Computed values

r²SCAN run on α-Al2O3 (R-3c), Cl_O–N_O, charge +2 finished: O Bader charge averaged over 2 atoms located 3.6 Å from the center of the defect = -1.67 e, Bader charge on a single Al atom at 3.7 Å from the defect centre = 2.49 e, Bader charge on a single O atom at 3.9 Å from the defect centre = -1.66 e